Computed values

## surface reaction HCOOH_ads → HCOO_ads + H_ads on Ru(0001) with 5.9 × 10¹⁴ cm⁻² of preadsorbed O, 1.02 nm² cell
harmonic transition-state theory on rev-vdW-DF2 results
remark: this method missed its lab check on clean surfaces' barriers; any barrier to entering the layer is left out
log10 of the reactive uptake coefficient at 300 °C, excluding site blocking by the layer: 0.0

## gas-phase dissociation IrCp(PH3) → IrCp + PH3
CCSD(T)//ωB97X-D3(BJ) results
remark: not checked against measurements
BDE at 0 K: 2.41 eV

## α-cristobalite SiO2(101) with 4.9 single silanols per nm², etch step (*O)ZrF3 + HF(g) → *OH + ZrF4(g) (HF breaking the last Zr-O back bond; once the site has reacted with 2 HF; Zr in place of the reacting Si atom; the site also has a dative bond to *OH), 1.63 nm² cell
RPBE//r2SCAN+rVV10 results
remark: not checked against measurements
initial-state adsorption energy Ead (negative for binding): -0.31 eV
E(separated products) − E(separated reactants): -0.19 eV
ΔE_rxn (separated reactants → separated products, best site found): -0.23 eV
reaction energy ΔEr (free reactants to adsorbed products, desorption excluded): -0.43 eV
desorption energy E_des of the volatile product: 0.24 eV

## InGaZnO4 (IGZO) (P2/m), v_Zn–W_In complex, with its cations ordered, on the In site with 6 O neighbours at a mean 2.19 Å, net spin 0 μB at charge +1 and 1 μB at charge 0
DD-r2SCAN results
charge-state transition level (+/0) referenced to the VBM: 3.19 eV
donor ionization energy (+/0): 0.89 eV

## alpha-arsenic telluride (C2/m), Si_i
HSE06 results
remark: a lower state may be missing; the guest may have taken a host atom's site; spin-orbit coupling matters here, and is left out; this method missed its lab check
charge-state transition level (2+/0) referenced to the VBM: 0.59 eV
charge-state transition level (2+/0) under the CBM: 0.14 eV

## In diffusion along the coincidence interface of Cu(111) with β-Si3N4(0001), matched at 9:1 surface cells, rotated by 0°, Si3N4 strained by -0.3% and -0.3%
PBEsol results
remark: the same calculation in r2SCAN missed its lab check; an idealized interface
segregation energy referenced to the solute's lowest-energy site in bulk Cu (negative values favor segregation): -0.44 eV

## rock salt AlN with P on 4.17% of the anion sites, stress-free, Al48P2N46 cell
r²SCAN results
remark: the same calculation in HSE06 missed its lab check
computed band gap (counting any defect levels): 3.2 eV

## V2N (P-31m), C trapped at a vacancy of V, C next to 6 V, host N displaced off the lattice sites, including the vacancy's formation, C taken from CH4 with release of H2, removed V referred to the pure element
RPBE on rescaled r2SCAN geometries results
remark: not checked against measurements; a site further from the vacancy may bind it more
solution energy E_sol excluding zero-point energy: 3.86 eV
solution energy including r2SCAN zero-point energy: 3.34 eV

## α-alumina, Rh_Al, charge -2, spin 1, about C3 symmetry, nucleus: Rh with 6 O at 2.13 to 2.27 Å, part of the defect and with the most spin
DD-PBE0 on HSE06 geometries results
spin-up minus spin-down electron count in the atom's Voronoi cell: 1.650 electrons

## Ru at the Ir(111)/TiN(111) coincidence interface with N-terminated TiN, one solute atom per 1.02 nm², matched at 16:13 surface cells, rotated by 13.9°, TiN strained by 0.8% and 0.8%
RPBE results
remark: the same calculation in r2SCAN missed its lab check; an idealized interface, with no sites tried inside the TiN
solute-induced change in the work of separation per solute atom in the Rice-Wang model, solute on the Ir side after fracture (negative = embrittling): -1.14 eV

## gas-phase insertion TS for NbF5 + GeH2 → Nb(GeH2F)F4, singlet path, step 2 of 2
ωB97X-D3(BJ) results
unsigned imaginary frequency νi: 72 cm-1
Hirshfeld charge of the first reactant fragment: -0.20 e

## SiH2I2 adsorbed on the Ni/Si-terminated (111) surface of NiSi precovered with 1.9 Me-amd per nm², 1.54 nm² cell, Me-amd: N,N'-dimethylacetamidinate
rev-vdW-DF2 results
remark: this method missed its lab check on clean surfaces; a pose with a barely broken bond is lower; an adsorbed state may be short-lived; it may split as it lands; the search may have missed a lower arrangement of the layer
chemisorption or physisorption energy (negative if bound): -0.66 eV

## β-Si3N4(0001) with 6.0 NH2/nm² and 6.0 NH/nm², band of the free N-H stretch of hydrogen-bonded NH2 bonded to Hf and Si (the higher in wavenumber of 2 such; one mode per cell) at the reacting site before the step N-H* + N-Hf(NH2)3* → (N)2Hf(NH2)2* + NH3 (earlier: HfCl4 binds at N-H and loses Cl as HCl, then NH3 replaces the grafted group's Cl with NH2, releasing HCl (three times)), 1.5 nm² cell
r2SCAN+rVV10 results
d_avg of the bonds involved in the stretching mode: 1.011 Å
bond-parallel Cartesian force constant k∥ between the two bonded atoms: 41.7 eV/Å²

## amorphous oxide with a metal composition of In:Ga:Zn = 4:1:1, O atom (bonded to 2 In and 1 Zn; 1.85 Å from the defect) at an O vacancy holding two H (charge +2; as one H on metal and a hydroxyl; the missing O was bonded to 4 In; nearest metals In at 2.1 Å, In at 2.3 Å, In at 2.5 Å, In at 2.6 Å and Ga at 3.3 Å)
HSE06 on r2SCAN geometries results
remark: such values missed their lab check; a learned potential made the glass
¹⁷O NMR quadrupolar coupling parameter C_Q: 5.31 MHz

## interstitial H in amorphous In-Ga-Sn oxide (In:Ga:Sn = 4:1:1), mean over sites
HSE06 results
remark: a learned potential made the glass; not checked against measurements; leaves out levels buried in the valence band, so may be too shallow; some of its traps are shallow in r2SCAN, and may ionise in a larger cell
εKS − ε_CBM for the occupied defect state, charge -1, hydroxyl with two trapped electrons beside it: -0.68 eV

## ZnEt2 adsorbed on Ge(110), with one H on each top Ge atom, coverage 0.74 per nm², intact
r2SCAN+rVV10 results
min. nonbonded d(Zn···H), Zn in adsorbate, H in surface: 2.70 Å

## a single Mn adatom on TiN(111), with a full layer of NH in the places of the next N
transition-state theory on rev-vdW-DF2 with r2SCAN+rVV10's prefactor results
remark: the same calculation in r2SCAN+rVV10 missed its lab check on barriers; functionals disagree on its spin; an idealized termination
hop frequency per pathway in the easiest direction at 25 °C: 0.30 s⁻¹
hop frequency per pathway in the easiest direction at 100 °C: 130 s⁻¹
hop frequency per pathway in the easiest direction at 250 °C: 140000 s⁻¹
hop frequency per pathway in the easiest direction at 400 °C: 6.5e+06 s⁻¹

## pseudomorphic Al0.25Ga0.75N on GaN(0001), Al atom (bonded to 3 N at 1.86 Å; 2.1 Å from the defect's centre; 0.9 Å into the Al0.25Ga0.75N from the interface at the N face (000-1) of GaN) at an N vacancy (charge +1; 1.6 Å into the Al0.25Ga0.75N from the interface at the N face (000-1) of GaN) in a stack
HSE06 ΔSCF results
remark: atoms' shifts narrowly missed their lab check; one small model of the interface; the alloy is an ordered stand-in; the frozen core made Al's shifts 12% off in test molecules
Al 2p CLS vs. the mean BE in the defect-free Al0.25Ga0.75N interior: 0.81 eV

## unsupported ZnO(100) film (NaCl structure, Fm-3m, 8 cation layers), 2×2 cell, with 4 H2O taken up on each face per 36 Å² cell
PBEsol on r2SCAN+rVV10 geometries results
remark: not checked against measurements
E_rel (refs. bulk P63mc WZ and free H2O, 0 K): 135.2 meV per cation
parent-phase energy above bulk wurtzite (P63mc): 226.5 meV per cation

## am-Ga2O3, O atom (bonded to 3 Ga; 3.75 Å from the defect) at an O vacancy (charge +2; the missing O was bonded to 3 Ga; nearest metals Ga at 1.9 Å, Ga at 2.1 Å, Ga at 2.4 Å, Ga at 3.5 Å and Ga at 3.5 Å)
LAK on r2SCAN geometries results
remark: such values missed their lab check; a learned potential made the glass
¹⁷O NMR quadrupolar coupling parameter C_Q: 5.13 MHz

## SiO2/4H-SiC structure with polar interfaces, Si atom (bonded to 4 C at 1.86 to 1.89 Å; 2.5 Å from the defect's centre; 1.4 Å into the 4H-SiC from the interface at the C face (000-1) of 4H-SiC) at a C dangling bond (backed by three Si) with added NH2 (charge 0; 0.6 Å into the amorphous SiO2 from the interface at the C face (000-1) of 4H-SiC) in a stack
PBEsol ΔSCF on HSE06 geometries results
remark: atoms' shifts narrowly missed their lab check; one small model of the interface; the frozen core made Si's shifts 12% too large in test molecules
Si 2p chemical shift relative to the same atom in the absence of the defect: -0.08 eV
initial-state contribution to the Si 2p core-level shift relative to the same atom without the defect: -0.04 eV
final-state component of the Si 2p CLS vs. the same atom in the defect-free cell: -0.04 eV

## dissociation step SiH3CH3(a) → CH3(a) + SiH3(a) on the Si-terminated NiSi2(111) slab with extra Si preadsorbed at an areal density of 15.6 nm⁻², 1.15 nm² cell
harmonic transition-state theory on rev-vdW-DF2 results
remark: this method missed its lab check on clean surfaces' barriers
base-10 logarithm of the forward reaction rate constant in s⁻¹ at 200 °C: -6.9
base-10 logarithm of the forward reaction rate constant in s⁻¹ at 300 °C: -3.7
base-10 logarithm of the forward reaction rate constant in s⁻¹ at 400 °C: -1.5
log10 of the probability of reaction per surface impingement from the gas at 300 °C: -16.4

## rhombohedral barium titanate, Fe_i
DD-RSH-CAM results
remark: this charge state isn't settled
distance between Fe and its nearest neighbor O in the +4 charge state: 1.78 Å
distance between Fe and its nearest neighbor O in the +3 charge state: 1.81 Å
distance between Fe and its nearest neighbor O in the +2 charge state: 1.95 Å
distance between Fe and its nearest neighbor O in the -2 charge state: 1.94 Å

## porous OSG low-k dielectric (SiCOH) with Si:CH3 = 3:2 (represented by Si27C18O45H54), reaction Si-O + CH3OH → Si-OCH3 + H-O of one molecule with one Si-O bond, at one 1.61 Å bond picked as typical, with the attacked Si bonded to 4 O, and the leaving O to 2 Si at an angle of 143° to the bond
rev-vdW-DF2 on r2SCAN+rVV10 geometries results
remark: not checked against measurements; the glass is a bond-switching model
energy of the pre-reaction complex relative to the gas-phase molecule and the bare glass: -0.47 eV

## monoclinic zirconia (P21/c), Hf_Zr–C_O complex, charge +3, spin 1/2, on the O site with 3 Zr at a mean 2.09 Å, about C1 symmetry, nucleus: O with 1 C at 1.39 Å and 3 Zr at 2.21 to 2.63 Å, 1.39 Å from the atom with the most spin
HSE06 results
p-orbital spin population in the atom's PAW sphere: 0.057 electrons

## an O vacancy with added F near the interface of amorphous SiO2 on amorphous InGaZnO4, 0.1 Å into the amorphous SiO2 from interface 2
TASK results
remark: one site in one model; the glass itself may hold the carrier; the same calculation in HSE06 missed its lab check
(+1/-1) charge transition level above the a-InGaZnO4 VBM: 2.05 eV

## adsorbate-free Cu(111), C atom (bonded to 3 H and C; one of 2 alike) of intact adsorbed SiH3(NEt2), coverage 1.14 per nm²
RPBE ΔSCF on r2SCAN+rVV10 geometries results
remark: its lab check passed, but had no case like this; the hole is probably overscreened in this small cell
binding energy of the C 1s photoemission line (zero at the Fermi level, calibrated using one measured line): 284.87 eV

## scission of surface-bound Rh(CH2CHCH2)(CO)2 into surface-bound Rh(CH2CHCH2)(CO) and CO on Rh(111) predosed with O to 7.9 atoms/nm², 1.01 nm² cell
optB88-vdW//rev-vdW-DF2 results
remark: the same calculation in rev-vdW-DF2 missed its lab check on clean surfaces' barriers; the layer rearranges into a higher form than its reference, and a lower one may exist; the saddle has no imaginary mode on a rigid slab; the search may have missed a lower arrangement of the layer
reaction barrier measured from the adsorbed reactant: 0.52 eV

## gaseous SiCl2(OEt), name: dichloro(ethoxo)silicon
G0W0@ωB97X-D3(BJ)//ωB97X-D3(BJ) results
remark: not checked against measurements
binding energy of occupied level 1 counted down from the HOMO, degenerate levels counted once: 8.8 eV
binding energy of occupied level 2 counted down from the HOMO, degenerate levels counted once: 11.7 eV
binding energy of occupied level 3 counted down from the HOMO, degenerate levels counted once: 11.8 eV
binding energy of occupied level 4 counted down from the HOMO, degenerate levels counted once: 12.1 eV
binding energy of occupied level 5 counted down from the HOMO, degenerate levels counted once: 12.4 eV
binding energy of occupied level 6 counted down from the HOMO, degenerate levels counted once: 12.7 eV

## extra O atom at an interstitial site near the amorphous Hf0.5Zr0.5O2/amorphous SiO2 interface, 5.8 Å into the amorphous Hf0.5Zr0.5O2 from interface 2, bonded to 2 O at charge +2, bonded to 1 Hf + 2 Zr at charge -2
r²SCAN results
remark: one site in one model; a metastable level in HSE06; its depth differs with its charge; the same calculation in HSE06 missed its lab check
(0/-1) charge transition level above the a-Hf0.5Zr0.5O2 VBM: 1.46 eV

## amorphous Ga-Zn oxide (Ga:Zn = 1:5), Zn atom (bonded to 4 O; 2.81 Å from the defect) at interstitial H (charge +1; as a hydroxyl; nearest metals Zn at 2.4 Å, Zn at 2.5 Å, Zn at 2.6 Å, Zn at 2.8 Å and Zn at 2.8 Å)
r²SCAN results
remark: such values missed their lab check; a learned potential made the glass
⁶⁷Zn quadrupolar coupling constant C_Q: 11.5 MHz
quadrupolar asymmetry: 0.37

## silicon-I, O_i–Au_Si complex, net spin 1 μB at charge 0 and 0 μB at charge -1
DD-r2SCAN results
remark: from an extrapolated curve; such barriers missed their lab check, and real ones can be far lower
classical hole capture barrier at charge -1 from the configuration coordinate diagram: 0.86 eV